First-principles data

According to mBEEF, In4AlAs5 (#44) has an orientationally averaged effective hole mass (harmonic average) of 0.085 m_0.
At the DFT-PBEsol level, LaCN2I (#11) (remark: doubtful) shows an orientationally averaged effective hole mass (harmonic average) of 0.550 m_0.